Calculated properties

Q: What does PBE0-D3(BJ) give for the gas-phase reaction ReCp(C2Me2)(CO)2 → ReCp(C2Me2)(CO) + CO (C2Me2: 2-butyne)?
A: The Re-C bond length to the leaving ligand in the reactant is 1.892 angstrom, the cumulative Wiberg-Mayer bond order of the leaving ligand to the remaining fragment is 1.21, the relaxed bond stiffness (inverse compliance) of the bond being cleaved is 407 N/m, the total Bader charge of the departing ligand in the reactant complex is -0.35 e and the D$_{e}$ to unrelaxed fragments is 334 kJ mol⁻¹.

Q: What does PBE0-D3(BJ) give for the gas-phase reaction ReEt(CO)5 → Re(CO)5 + Et?
A: The Re-C bond length to the leaving ligand in the reactant is 2.292 angstrom, the cumulative Wiberg-Mayer bond order of the leaving ligand to the remaining fragment is 0.50, the relaxed bond stiffness (inverse compliance) of the bond being cleaved is 146 N/m, the total Bader charge of the departing ligand in the reactant complex is -0.31 e and the D$_{e}$ to unrelaxed fragments is 259 kJ mol⁻¹.